According to r2SCAN+rVV10, Pb3Sn3S3TeSe2 (Cm) has a calculated VBM–CBM gap of 0.3 eV.

At the DFT-PBE level, the (10-10) surface of Mg<sub>5</sub>ZnO<sub>6</sub> (P31m, trigonal) (14.9 Å thick layer) shows a calculated VBM–CBM gap of 2.7 eV.

According to PBE+D3, a 2D sheet of ordered InSe<sub>0.5</sub>S<sub>0.5</sub> (P-3m1, trigonal) (N = 2 layers) has a calculated VBM–CBM gap of 1.1 eV.

At the HSE06@PBE level, InGaAl4As6 (C222) shows a calculated VBM–CBM gap of 2.0 eV.

According to PBE+D3(BJ), the (001) surface of LiAgF<sub>4</sub> (P2<sub>1</sub>/c, monoclinic) (12.1 Å thick layer) has a calculated VBM–CBM gap of 0.7 eV.

According to PBE0@PBE, a 2D sheet of ordered SnS<sub>0.5</sub>Se<sub>1.5</sub> (Pm, monoclinic) (N = 2 layers) has a calculated VBM–CBM gap of 2.0 eV.

At the HSE06@PBE level, the (100) surface of ZrO2 (P42/nmc) (5.4 Å film) shows a calculated VBM–CBM gap of 4.4 eV. When bulk ZrO2 (tetragonal, P42/nmc) is measured, the band gap is 5.8 eV.

At the DFT-HSE06 level, the (100) surface of Sn<sub>3</sub>Se<sub>2</sub>Te (Immm, orthorhombic) (4.4 Å thick layer) shows a calculated VBM–CBM gap of 1.3 eV.

At the GW (G0W0@PBE) level, cubic SrTiO3 (Pm-3m) shows a calculated VBM–CBM gap of 3.3 eV. As measured, it has a band gap of 3.1 eV (cubic perovskite).

At the DFT-PBEsol level, BaSrTiO<sub>4</sub> (I4mm, tetragonal) shows a calculated VBM–CBM gap of 1.9 eV.

According to HSE06@PBE, the (11-20) surface of GaAlSb2 (R3m) (4.4 Å film) has a calculated VBM–CBM gap of 1.7 eV.

At the DFT-r2SCAN level, the (001) surface of ordered Hf<sub>0.5</sub>Ti<sub>0.5</sub>O<sub>2</sub> (P2/c, monoclinic) (10.3 Å thick layer) shows a calculated VBM–CBM gap of 2.6 eV. When Hf0.5Ti0.5O2 (orthorhombic, Pbcn) is measured, the optical gap is 3.42 eV (film, annealed, indirect allowed transition, XPS Hf:Ti 0.38:0.62, optical absorption).